First-principles data

## monoclinic HfO2 (space group P21/c), In on Hf's site next to interstitial H
HSE06 results
metastable (0/−) acceptor level above the valence band: 5.59 eV
metastable (0/−) acceptor level below the conduction band: 0.09 eV
metastable (−/2−) double acceptor level above the valence band: 3.12 eV
metastable (−/2−) double acceptor level below the conduction band: 2.57 eV